TlCrP2O7 [P21/c] | r2SCAN+U | occupation n_6s per Tl atom 1.9 | VBM-referenced center of mass of the occupied Tl 6s partial DOS -2.36 eV | occupation n_6p per Tl atom 0.4 | VBM-referenced center of mass of the occupied Tl 6p partial DOS -3.39 eV | occupation n_3d per Cr atom 4.0 | VBM-referenced center of mass of the occupied Cr 3d partial DOS -2.15 eV
BaLaRh2In4 [#38] | DFT-r2SCAN (remark: metallic, and in good metals electrons carry most of the heat) | ratio of bulk to shear moduli (K/G) 2.40 | longitudinal sound velocity 3.49 km s⁻¹ | S-wave velocity VS 1.81 km s⁻¹ | average speed of sound 2.02 km s⁻¹ | Debye temperature 208 K | κL,min 0.47 W/m·K
Ca10Sb4O3 [#139] | DFT-r2SCAN | mean Ca Bader volume 14.5 Å3 | mean Sb Bader volume 51.7 Å3 | mean O Bader volume 16.1 Å3
AgBiAuSe3 [P21/m] | r2SCAN+rVV10 | real part ε1 of the complex permittivity for 633 nm light 12 | ε″(633 nm) 8.8
LiTl2TaS4 [#5] | r2SCAN+rVV10 | first-neighbor distance r(Ta–S) 2.27 Å | first-neighbor distance r(Li–S) 2.43 Å | first-neighbor distance r(Tl–S) 3.04 Å
AlVF6 [#148] | r2SCAN+U | bulk modulus B 37 GPa
CaCu3Ga2Nb2O12 [#201] | DFT-r2SCAN | atomic volume 10.4 Å³ per atom
Sr2NiRhO6 [#14] | r2SCAN+U | energy offset ΔE to the next same-spin valence band 0.00 eV
LaTa3O9 [#62] | r2SCAN shifted to the HSE06 gap | direct absorption onset at α = 1 μm⁻¹ 4.66 eV | calculated optical absorption onset relative to Eg 0.33 eV | direct absorption onset at α = 10 μm⁻¹ 5.08 eV | optical absorption coefficient for vertical transitions at a wavelength of 589 nm 0.00 per μm | photovoltaic efficiency limit of a 0.5 μm film from direct optical transitions 0.0 %
YbTaO4 [P2/c] | DFT-r2SCAN | hydrostatic pressure coefficient of the energy gap 8.9 meV/GPa | calculated band gap volume deformation potential -1.32 eV | calculated logarithmic volume derivative of the minimum direct bandgap -1.24 eV | log-log slope of magnetic moment versus volume 0.01 | bulk modulus B 148 GPa
Rh3B [#63] | DFT-r2SCAN | occupation n_4d per Rh atom 8.2 | mean energy of the filled rhodium 4d states measured from the Fermi level -3.04 eV | occupation n_2p per B atom 2.3 | mean energy of the filled boron 2p states measured from the Fermi level -5.01 eV
Na3MnBr6 [#15] | r2SCAN+U+rVV10 | onset of opposite-spin states below the top of the valence band 0.59 eV | width of the fully spin-polarized energy window above the CBM 3.17 eV
CuHAsO4·H2O [#2] | r2SCAN+U+rVV10 | Néel temperature 5.9 K | TMF 56 K | Curie–Weiss θ -41 K
rubidium hexafluoroscandate [#225] | DFT-r2SCAN | mean Rb Bader volume 27.4 Å3 | mean Sc Bader volume 8.0 Å3 | mean F Bader volume 17.9 Å3
C19H11Cl2CuN3OS2 [#2] | r2SCAN+rVV10 | occupation n_3d per Cu atom 9.3 | VBM-referenced center of mass of the occupied Cu 3d partial DOS -2.35 eV | occupation n_2p per C atom 2.6 | VBM-referenced center of mass of the occupied C 2p partial DOS -5.25 eV | occupation n_2p per O atom 4.2 | VBM-referenced center of mass of the occupied O 2p partial DOS -5.76 eV
RbNaCo2Cl8 [#1] | r2SCAN+U+rVV10 | magnetization M 0.00 μB/atom
LaPd2Al2 [#129] | DFT-r2SCAN (remark: elastically unstable) | elastic tensor component C11 147 GPa | elastic tensor component C12 67.0 GPa | elastic tensor component C13 92.9 GPa | elastic tensor component C33 130 GPa | elastic tensor component C44 24.4 GPa | elastic tensor component C66 -2.5 GPa
Li2Pb2O3 [P21/c] | DFT-HSE06 | calculated energy band gap 2.93 eV
InSn2I5 [#140] | r2SCAN+rVV10 shifted to the HSE06 gap | calculated optical absorption onset relative to Eg 0.52 eV | direct absorption onset at α = 10 μm⁻¹ 2.75 eV | optical absorption coefficient for vertical transitions at a wavelength of 589 nm 0.032 per μm | photovoltaic efficiency limit of a 0.5 μm film from direct optical transitions 12.5 %
WMo3B4 [#38] | DFT-r2SCAN | avg. Bader charge (W) 0.80 e | avg. Bader charge (Mo) 0.75 e | avg. Bader charge (B) -0.76 e
C2H8N10O2 [P21/c] | r2SCAN+rVV10 shifted to the HSE06 gap | static refractive index n(0) 1.80 | optical dielectric constant 3.26 | RI at 589 nm 1.85 | Δn (long-wavelength limit) 0.424 | refractive-index anisotropy at 589 nm 0.473 | Vd 22
Ni3Rh3Pt2 [#47] | DFT-r2SCAN | ħω_p 5.76 eV | vF,rms 4.02 ×10⁵ m/s | interconnect figure of merit ρλ 6.67 ×10⁻¹⁶ Ω m² | minimum unscreened plasma frequency 5.59 eV | maximum Drude plasma frequency 5.88 eV | resistivity–mean free path product along the best axis 6.41 ×10⁻¹⁶ Ω m²
Na2HoIO6 [#14] | DFT-r2SCAN (remark: 4f levels left out) | energy above hull (E_hull) 0.0 meV atom⁻¹ | crystal density 5.77 g/cm3 | heat of formation with spin-orbit effects included -1.850 eV per atom
La6Ir3Cu [#11] | DFT-r2SCAN | density of states at the Fermi energy 0.62 per eV per atom
Sc2RuGe2 [Immm] | DFT-r2SCAN | NN Ge–Ge separation 2.47 Å | first-neighbor distance r(Ru–Ge) 2.47 Å | first-neighbor distance r(Sc–Ge) 2.80 Å
CsCdIrBr6 [P312] | r2SCAN+rVV10 | Br-site Vzz 36.3 ×10²¹ V/m² | EFG asymmetry parameter η at the Br site 0.71 | Br quadrupolar coupling magnitude 271 MHz | highest Br NQR frequency 146 MHz
Ac2VN3 [#15] | DFT-r2SCAN | Fermi-level density of states g(EF) in the presence of SOC 0.45 per eV per atom
HfWSi [#62] | DFT-r2SCAN | Si-site Vzz -1.42 ×10²¹ V/m² | EFG asymmetry parameter η at the Si site 0.50
Cs2Li2PaTe4 [#12] | r2SCAN+rVV10 shifted to the HSE06 gap | static refractive index n(0) 2.24 | optical dielectric constant 5.00 | RI at 589 nm 2.37 | Δn (long-wavelength limit) 0.094 | refractive-index anisotropy at 589 nm 0.126 | direct absorption onset at α = 1 μm⁻¹ 3.27 eV
Zr3NiIr2Ga2Al [#38], Mössbauer hyperfine parameters of 193Ir | DFT-r2SCAN | δIS (Ir, rel. to Ir metal) 1.76 mm/s
Zr2Ti [Cmcm] | DFT-r2SCAN | crystal density 5.93 g/cm3
SrIrF6·2H2O [P21/c] | DFT-r2SCAN | elastic tensor component C44 18.8 GPa | elastic tensor component C55 13.5 GPa | elastic tensor component C66 9.4 GPa | elastic tensor component C15 0.0 GPa | elastic tensor component C25 -1.2 GPa | elastic tensor component C35 5.8 GPa